DFT results

| crystal | symmetry | method | result |
|---|---|---|---|
| Sn2O3 | R-3, #148 | r2SCAN+rVV10 | phonon mean free path at which the normalized cumulative κL reaches 0.5 (BTE with r2SCAN, T = 300 K) 187.9 nm; Tr(κL)/3 of the isotopically pure material at room temperature (BTE, r2SCAN functional) 20.11 W/mK; 4-phonon to total scattering rate ratio for heat-carrying modes (phonon BTE, r2SCAN, 300 K) 3.5 % |
| CaGeO3 | I41/a | r2SCAN | phonon mean free path at which the normalized cumulative κL reaches 0.5 (BTE with r2SCAN, T = 300 K) 48.3 nm; 4-phonon to total scattering rate ratio for heat-carrying modes (phonon BTE, r2SCAN, 300 K) 4.3 % |